[r2SCAN+rVV10] Bi2SeS2 (No. 166): net moment = 0.00 μB/atom
[r2SCAN meta-GGA] NaHg7 (No. 225): net moment = 0.00 μB/atom